Boltzmann equation in r2SCAN, with O's mass set to 24 predicts that CaO (P6₃/mmc) (temperature: 300, grain: 20, mass of: O, mass: 24.0) has a relative coherence contribution to the lattice thermal conductivity at 300 K (BTE, r2SCAN, one element's mass changed) of 0.39 %, a four-phonon contribution to the total scattering rate of heat-carrying phonons at 300 K with one element's mass modified (BTE, r2SCAN) of 8.3 %, a phonon MFP at 50% κL accumulation at 300 K from the r2SCAN BTE with the atomic mass of one element modified of 64.4 nm, a κL along a at 300 K (BTE, r2SCAN, one element's mass modified) of 34.08 W/m-K, a κL along b at 300 K (r2SCAN, phonon BTE, modified mass for one element) of 34.08 W/m-K and a c-axis lattice thermal conductivity at 300 K from the Boltzmann transport equation in r2SCAN with the atomic mass of one element altered of 66.77 W/m-K.

Boltzmann equation in r2SCAN, with Al's mass set to 10.8 predicts that AlC₂P (I4̄2d) (temperature: 300, grain: 20, mass of: Al, mass: 10.8) has a relative coherence contribution to the lattice thermal conductivity at 300 K (BTE, r2SCAN, one element's mass changed) of 0.21 %, a four-phonon contribution to the total scattering rate of heat-carrying phonons at 300 K with one element's mass modified (BTE, r2SCAN) of 1.4 %, a phonon MFP at 50% κL accumulation at 300 K from the r2SCAN BTE with the atomic mass of one element modified of 318.4 nm, a κL along a at 300 K (BTE, r2SCAN, one element's mass modified) of 279.77 W/m-K, a κL along b at 300 K (r2SCAN, phonon BTE, modified mass for one element) of 279.77 W/m-K and a c-axis lattice thermal conductivity at 300 K from the Boltzmann transport equation in r2SCAN with the atomic mass of one element altered of 306.81 W/m-K.

Boltzmann equation in r2SCAN+rVV10, with Sn's mass set to 75 gives SnAs₂ (Pbam) (temperature: 300, mass of: Sn, mass: 75.0) a relative coherence contribution to the lattice thermal conductivity at 300 K (BTE, r2SCAN, one element's mass changed) of 0.91 %, a four-phonon contribution to the total scattering rate of heat-carrying phonons at 300 K with one element's mass modified (BTE, r2SCAN) of 9.5 %, a phonon MFP at 50% κL accumulation at 300 K from the r2SCAN BTE with the atomic mass of one element modified of 47.6 nm, a κL along a at 300 K (BTE, r2SCAN, one element's mass modified) of 2.41 W/m-K, a κL along b at 300 K (r2SCAN, phonon BTE, modified mass for one element) of 1.06 W/m-K and a c-axis lattice thermal conductivity at 300 K from the Boltzmann transport equation in r2SCAN with the atomic mass of one element altered of 17.94 W/m-K.

Boltzmann equation in r2SCAN, with Mg's mass set to 200 predicts that MgAu₂O₄ (C2/c) (temperature: 300, mass of: Mg, mass: 200.0) has a relative coherence contribution to the lattice thermal conductivity at 300 K (BTE, r2SCAN, one element's mass changed) of 6.34 %, a four-phonon contribution to the total scattering rate of heat-carrying phonons at 300 K with one element's mass modified (BTE, r2SCAN) of 14.6 %, a phonon MFP at 50% κL accumulation at 300 K from the r2SCAN BTE with the atomic mass of one element modified of 9.9 nm, a κL along a at 300 K (BTE, r2SCAN, one element's mass modified) of 3.46 W/m-K, a κL along b at 300 K (r2SCAN, phonon BTE, modified mass for one element) of 3.44 W/m-K and a c-axis lattice thermal conductivity at 300 K from the Boltzmann transport equation in r2SCAN with the atomic mass of one element altered of 4.31 W/m-K.

Boltzmann equation in r2SCAN, with Sc's mass set to 115 gives KZn₂ScO₄ (R3̄m) (temperature: 300, mass of: Sc, mass: 115.0) a relative coherence contribution to the lattice thermal conductivity at 300 K (BTE, r2SCAN, one element's mass changed) of 1.93 %, a four-phonon contribution to the total scattering rate of heat-carrying phonons at 300 K with one element's mass modified (BTE, r2SCAN) of 5.9 %, a phonon MFP at 50% κL accumulation at 300 K from the r2SCAN BTE with the atomic mass of one element modified of 48.0 nm, a κL along a at 300 K (BTE, r2SCAN, one element's mass modified) of 15.51 W/m-K, a κL along b at 300 K (r2SCAN, phonon BTE, modified mass for one element) of 15.51 W/m-K and a c-axis lattice thermal conductivity at 300 K from the Boltzmann transport equation in r2SCAN with the atomic mass of one element altered of 7.75 W/m-K.

Boltzmann equation in r2SCAN, with Ga's mass set to 204.4 gives Cs6TlGaSb4 (P21/m) (temperature: 300, mass of: Ga, mass: 204.4) a relative coherence contribution to the lattice thermal conductivity at 300 K (BTE, r2SCAN, one element's mass changed) of 48.00 %, a four-phonon contribution to the total scattering rate of heat-carrying phonons at 300 K with one element's mass modified (BTE, r2SCAN) of 18.0 %, a phonon MFP at 50% κL accumulation at 300 K from the r2SCAN BTE with the atomic mass of one element modified of 6.8 nm, a κL along a at 300 K (BTE, r2SCAN, one element's mass modified) of 0.18 W/m-K, a κL along b at 300 K (r2SCAN, phonon BTE, modified mass for one element) of 0.21 W/m-K and a c-axis lattice thermal conductivity at 300 K from the Boltzmann transport equation in r2SCAN with the atomic mass of one element altered of 0.14 W/m-K.

Boltzmann equation in r2SCAN, with Pd's mass set to 195.1 gives PdPtS₂ (Pmmm) (temperature: 300, mass of: Pd, mass: 195.1) a relative coherence contribution to the lattice thermal conductivity at 300 K (BTE, r2SCAN, one element's mass changed) of 0.10 %, a four-phonon contribution to the total scattering rate of heat-carrying phonons at 300 K with one element's mass modified (BTE, r2SCAN) of 9.0 %, a phonon MFP at 50% κL accumulation at 300 K from the r2SCAN BTE with the atomic mass of one element modified of 129.5 nm, a κL along a at 300 K (BTE, r2SCAN, one element's mass modified) of 41.27 W/m-K, a κL along b at 300 K (r2SCAN, phonon BTE, modified mass for one element) of 58.55 W/m-K and a c-axis lattice thermal conductivity at 300 K from the Boltzmann transport equation in r2SCAN with the atomic mass of one element altered of 40.46 W/m-K.

Boltzmann equation in r2SCAN, with O's mass set to 32 gives La₂O₂Te (I4/mmm) (temperature: 300, mass of: O, mass: 32.0) a relative coherence contribution to the lattice thermal conductivity at 300 K (BTE, r2SCAN, one element's mass changed) of 1.34 %, a four-phonon contribution to the total scattering rate of heat-carrying phonons at 300 K with one element's mass modified (BTE, r2SCAN) of 12.9 %, a phonon MFP at 50% κL accumulation at 300 K from the r2SCAN BTE with the atomic mass of one element modified of 21.1 nm, a κL along a at 300 K (BTE, r2SCAN, one element's mass modified) of 9.19 W/m-K, a κL along b at 300 K (r2SCAN, phonon BTE, modified mass for one element) of 9.19 W/m-K and a c-axis lattice thermal conductivity at 300 K from the Boltzmann transport equation in r2SCAN with the atomic mass of one element altered of 3.52 W/m-K.

Boltzmann equation in r2SCAN+rVV10, with Be's mass set to 69.7 gives Be3SiAs2Te2 (P-4m2) (temperature: 300, mass of: Be, mass: 69.7) a relative coherence contribution to the lattice thermal conductivity at 300 K (BTE, r2SCAN, one element's mass changed) of 0.21 %, a four-phonon contribution to the total scattering rate of heat-carrying phonons at 300 K with one element's mass modified (BTE, r2SCAN) of 7.4 %, a phonon MFP at 50% κL accumulation at 300 K from the r2SCAN BTE with the atomic mass of one element modified of 125.5 nm, a κL along a at 300 K (BTE, r2SCAN, one element's mass modified) of 31.50 W/m-K, a κL along b at 300 K (r2SCAN, phonon BTE, modified mass for one element) of 31.50 W/m-K and a c-axis lattice thermal conductivity at 300 K from the Boltzmann transport equation in r2SCAN with the atomic mass of one element altered of 19.61 W/m-K.

Boltzmann equation in r2SCAN, with Si's mass set to 72.6 predicts that AgGaSi2P4 (I-4) (temperature: 300, grain: 50, mass of: Si, mass: 72.6) has a relative coherence contribution to the lattice thermal conductivity at 300 K (BTE, r2SCAN, one element's mass changed) of 0.37 %, a four-phonon contribution to the total scattering rate of heat-carrying phonons at 300 K with one element's mass modified (BTE, r2SCAN) of 9.5 %, a phonon MFP at 50% κL accumulation at 300 K from the r2SCAN BTE with the atomic mass of one element modified of 350.1 nm, a κL along a at 300 K (BTE, r2SCAN, one element's mass modified) of 20.79 W/m-K, a κL along b at 300 K (r2SCAN, phonon BTE, modified mass for one element) of 20.79 W/m-K and a c-axis lattice thermal conductivity at 300 K from the Boltzmann transport equation in r2SCAN with the atomic mass of one element altered of 19.29 W/m-K.

Boltzmann equation in r2SCAN, with Mg's mass set to 157.2 gives Mg₃TeO₆ (R3̄) (temperature: 300, mass of: Mg, mass: 157.2) a relative coherence contribution to the lattice thermal conductivity at 300 K (BTE, r2SCAN, one element's mass changed) of 5.56 %, a four-phonon contribution to the total scattering rate of heat-carrying phonons at 300 K with one element's mass modified (BTE, r2SCAN) of 7.9 %, a phonon MFP at 50% κL accumulation at 300 K from the r2SCAN BTE with the atomic mass of one element modified of 84.1 nm, a κL along a at 300 K (BTE, r2SCAN, one element's mass modified) of 6.73 W/m-K, a κL along b at 300 K (r2SCAN, phonon BTE, modified mass for one element) of 6.73 W/m-K and a c-axis lattice thermal conductivity at 300 K from the Boltzmann transport equation in r2SCAN with the atomic mass of one element altered of 6.04 W/m-K.

Boltzmann equation in r2SCAN, with O's mass set to 40 gives Pt3HfO8 (P2/m) (temperature: 300, mass of: O, mass: 40.0) a relative coherence contribution to the lattice thermal conductivity at 300 K (BTE, r2SCAN, one element's mass changed) of 0.59 %, a four-phonon contribution to the total scattering rate of heat-carrying phonons at 300 K with one element's mass modified (BTE, r2SCAN) of 4.5 %, a phonon MFP at 50% κL accumulation at 300 K from the r2SCAN BTE with the atomic mass of one element modified of 80.0 nm, a κL along a at 300 K (BTE, r2SCAN, one element's mass modified) of 9.90 W/m-K, a κL along b at 300 K (r2SCAN, phonon BTE, modified mass for one element) of 53.41 W/m-K and a c-axis lattice thermal conductivity at 300 K from the Boltzmann transport equation in r2SCAN with the atomic mass of one element altered of 20.08 W/m-K.